Calculated properties

According to GGA-PBE, SnSiO4 (space group C2) has a theoretical lowest direct bandgap of 3.113 eV.